Calculated properties

[r2SCAN+rVV10] methyl-terminated OSG (SiCOH) with Me/Si ≈ 0.67 (Si₂₇C₁₈O₄₅H₅₄ cell), reaction Si-CH3 + H2 → Si-H + CH4 of one molecule with one Si-CH3 bond, product geometry, one site chosen for a low TS energy (before reaction: bond length 1.84 Å, Si under attack bound to 3 O and 1 C, departing C bound to 3 H and 1 Si at 110°, 111° and 112° from the bond) (remark: the glass is a bond-switching model): separation between the Si under attack and the incoming molecule's attacking H = 1.47 Å
[r2SCAN+rVV10] amorphous SiO2 with one OH group to six Si (modelled as Si36O75H6), reaction Si-OH + H2 → Si-H + H2O of one molecule with one Si-OH bond, at one 1.61 Å bond picked as typical, with the attacked Si bonded to 4 O, and the leaving O to 1 H and 1 Si at an angle of 127° to the bond, in the product (remark: the glass is a bond-switching model): separation between the Si under attack and the incoming molecule's attacking H = 1.47 Å
[r2SCAN+rVV10] amorphous Si₄₄N₆₂H₂₆ (a model of SiN:H at 20 at.% H concentration), reaction Si-H + H2 → Si-H + H2 of one molecule with one Si-H bond, at one 1.47 Å bond picked for a low product, with the attacked Si bonded to 1 H and 3 N, and the leaving H to 1 Si, in the product (remark: the glass is a bond-switching model): separation between the Si under attack and the incoming molecule's attacking H = 1.47 Å
[r2SCAN+rVV10] FSG (SiOF) with 7 at.% F (modeled as Si₃₆F₈O₆₈), reaction Si-F + H2 → Si-H + HF of one molecule with one Si-F bond, at one 1.58 Å bond picked for a low product, with the attacked Si bonded to 1 F and 3 O, and the leaving F to 1 Si, in the product (remark: the glass is a bond-switching model): separation between the Si under attack and the incoming molecule's attacking H = 1.45 Å
[r2SCAN+rVV10] Si₃₀C₁₀O₅₅H₃₀ model of organosilicate glass (SiCOH) with a methyl-to-silicon ratio of 1:3, reaction Si-CH3 + H2 → Si-H + CH4 of one molecule with one Si-CH3 bond, at one 1.83 Å bond picked for a low product, with the attacked Si bonded to 3 O and 1 C, and the leaving C to 3 H and 1 Si at angles of 110°, 111° and 112° to the bond, in the product (remark: the glass is a bond-switching model): separation between the Si under attack and the incoming molecule's attacking H = 1.46 Å
[r2SCAN+rVV10] amorphous hydrogenated silicon carbide (a-SiC:H) containing 42 at.% hydrogen (Si₄₀C₄₄H₆₀ model), reaction Si-CH3 + H2 → Si-H + CH4 of one molecule with one Si-CH3 bond, at one 1.89 Å bond picked for a low transition state, with the attacked Si bonded to 3 C and 1 Si, and the leaving C to 3 H and 1 Si at angles of 107°, 107° and 119° to the bond, in the product (remark: the glass is a bond-switching model): separation between the Si under attack and the incoming molecule's attacking H = 1.49 Å
[r2SCAN+rVV10] organosilicate glass (SiCOH) with one methyl group to each Si (modelled as Si22C22O33H66), reaction Si-CH3 + H2 → Si-H + CH4 of one molecule with one Si-CH3 bond, at one 1.84 Å bond picked as typical, with the attacked Si bonded to 3 O and 1 C, and the leaving C to 3 H and 1 Si at angles of 111°, 111° and 111° to the bond, in the product (remark: the glass is a bond-switching model): separation between the Si under attack and the incoming molecule's attacking H = 1.47 Å